First-principles data

Compound; Symmetry; Theory; Remark; Formation enthalpy [eV atom⁻¹]; experimental value
Zr2IClBr4; Pm; DFT (LDA); doubtful: it includes the strain energy of another functional's geometry; -1.68; -
Zn3CdAs8; P-3m1; DFT-PBEsol; -; 0.10; -
PbSi3C3Sn; Pm; rSCAN; doubtful: it includes the strain energy of another functional's geometry; 0.51; -
W3Mn; Cmmm; r2SCAN-L; doubtful: it includes the strain energy of another functional's geometry; 0.05; -
Rb2MnF4; I4/mmm; DFT-r2SCAN; -; -2.99; -
Cu₄In₃LaO₈; #166; DFT-PBEsol; -; -1.43; -
Pt₂MoWTa₄; #38; vdW-DF3-opt1; doubtful: it includes the strain energy of another functional's geometry; -0.31; -
Bi₄Sb₂Se₃; #164; DFT (LDA); -; -0.12; -
Cr₂CaAs₂; #164; rev-vdW-DF2; "not the ground state; doubtful: it includes the strain energy of another functional's geometry"; -0.28; -
GaBa₂SbO₆; #225; DFT-r2SCAN; -; -2.42; -
NiAl; Amm2; DFT-HSE06; -; -0.19; NiAl (Pm-3m): formation enthalpy = -28.1 kcal/mol, or -0.609 eV/atom (298 K)
Ti₂PtHfS₈; #156; rVV10; -; -1.25; -